crystal & space group & method & calculated smallest direct gap [eV] \\
\hline
ordered Ca$_{0.5}$Sr$_{0.5}$TiO$_{3}$ & #25 & optB86b-vdW & 2.362 \\